Simulation summary

Calculations on the (110) surface of Y3Cu2 in Cmmm (12.7 Å film) with DFT (PBEsol) yield a WF of 3.27 eV.
Calculations on the (110) Zr₂MoAu surface in P4/mmm, #123 (t_film = 7.2 Å) with optB88-vdW yield a WF of 4.43 eV.
With optB88-vdW, we obtain for the (100) Fe₂ZrSi₂ surface in I4/mmm, #139 (t_film = 7.6 Å) a WF of 4.50 eV.
With DFT-LDA, we obtain for the (110) Y₄RuCu₃ surface in P4/mmm, #123 (t_film = 9.6 Å) a WF of 2.91 eV.
With HSE06 hybrid DFT, we obtain for the (101) Mg₂Pt₄Pd₂B surface in I4/mmm, #139 (t_film = 13.9 Å) a WF of 4.86 eV.
With r2SCAN+SOC, we obtain for the (100) TiBi₂ surface in Fddd, #70 (t_film = 7.2 Å) a WF of 4.19 eV.
Calculations on the (100) RuRhNi₂ surface in I4̄m2, #119 (t_film = 7.2 Å) with HSE12s yield a WF of 5.02 eV.
Calculations on a sheet of HfCrS2Te2 in P2/m (2 layers) with HSE06 hybrid DFT (remark: doubtful: this k-mesh is coarse for a metal) yield a WF of 5.72 eV.
Calculations on the (001) surface of TiSiGe in P2/c (4.2 Å film) with DFT-LDA yield a WF of 4.15 eV.
With HSE06 hybrid DFT, we obtain for the (001) A15 Fe surface (t_film = 11.6 Å) a WF of 3.70 eV. Measurements on Fe (Im-3m) find a work function of 4.4 eV ((001) face, approximate value).
Calculations on the (010) TaRh₆Pt₅ surface in Cmmm, #65 (t_film = 17.4 Å) with r2SCAN+SOC yield a WF of 5.16 eV.
With DFT (PBEsol), we obtain for the (101) Mn₂NiAl₃ surface in P4/mmm, #123 (t_film = 8.0 Å) a WF of 4.05 eV.